Calculated properties

[TASK on r2SCAN+rVV10 geometries] HfS2 (P-3m1) with 2.08% of the Hf sites occupied by Ta (3.1×10²⁰ cm⁻³), bulk layered crystal, periodic array of neutral dopants, at the undoped r2SCAN+rVV10 lattice, no spin-orbit coupling (remark: not checked against measurements): total moment μ_tot per dopant = 1 Bohr magnetons, local magnetic moment of Ta = 0.53 Bohr magnetons, spin moment on the atoms adjacent to Ta = -0.05 Bohr magnetons
[r2SCAN on HSE06 geometries] HfZrO4 (hafnium zirconate) in Pc, monoclinic, H interstitial defect adjacent to Sc at the Hf position, polar orthorhombic phase, Hf and Zr in alternate (001) planes, charge -1, spin 1/2, about C1 symmetry, nucleus: Zr with 7 O at 2.06 to 2.30 Å, with the most spin (remark: this charge is never the stable one): ∫(ρ↑ − ρ↓) dV over the atom's Voronoi cell = 0.322 electrons
[HSE06 ΔSCF on r2SCAN+rVV10 geometries] hydroxylated hexagonal La2O3(0001), with 10.0 OH per nm², Ta atom (in C6H19N3OTa; bonded to 3 N and O, and to 2 O of the surface) of the adsorbed product of the step O-Ta(NMe2)4* + H2O → O-Ta(NMe2)3(OH)* + HNMe2 (earlier: Ta(NMe2)5 binds at O-H and loses NMe2 as HNMe2), coverage 0.83 per nm² (remark: not checked against measurements; one of several forms of this termination; the surface is metastable, as it has a lower form; the product may have lower forms; a little less sure, as it converged slowly; less sure for a transition metal in a compound): core-level Ta 4f7/2 binding-energy shift relative to Ta bonded to 5 N in gaseous Ta(NMe2)5 = -0.83 eV
[PBEsol] Co (cobalt metal) in P63/mmc, hexagonal, in biaxial tension in (0001), equal strains in the plane, free along its normal: elastic strain energy per atom under a biaxial strain of 12% = 310.6 meV/atom, elastic strain energy per atom under a biaxial strain of 14% = 385.6 meV/atom, elastic strain energy per atom under a biaxial strain of 16% = 457.9 meV/atom
[PBEsol] a single Ta adatom on Zr(0001): nearest-neighbor Zr distance at the saddle point of the minimum-barrier hop = 2.51 Å, transition-state height above the clean surface's topmost atom, for the lowest-barrier hop = 1.76 Å, magnitude of the adatom's Hirshfeld magnetic moment (spin only) at the easiest hop's transition state = 0.92 Bohr magnetons
[optB86b-vdW] an antiparallel bilayer of SnS2 sliding from AbC AcB to AbC BaC stacking, under a vertical pressure of 1 GPa, sites lettered from the bottom, anions in capitals (remark: not checked against measurements; this method probably binds layers somewhat too strongly): energy barrier to lateral sliding of the layers = 28.92 meV per unit cell, E_barrier/A for interlayer sliding = 2.480 meV Å⁻²
[RPBE ΔSCF on r2SCAN+rVV10 geometries] clean Cu(111) surface, Cl atom (bonded to 3 Cu of the surface) of the adsorbed product of the step BCl3 → BCl2* + Cl*, coverage 1.14 per nm² (remark: its lab check passed, but had no case like this; the product may have lower forms): Cl 2p3/2 core-level binding energy relative to EF (calibrated against one experimental peak) = 198.42 eV
[r2SCAN+rVV10] clean C54-TiSi2(001) slab, C atom (bonded to 3 H and N; C-N 1.47 Å; one of 3 alike) of intact adsorbed W(NtBu)2(NMe2)2, coverage 0.64 per nm² (remark: the thin slab distorts; the surface is metastable, as it has a lower form; partly dissociated, with a bond stretched by over 18%; a bond of the surface opens): min. C-H bond distance = 1.09 Å, largest bond length d(C–H) = 1.10 Å, height z (z = 0 at the top heavy atom of the adsorbate-free surface) = 2.7 Å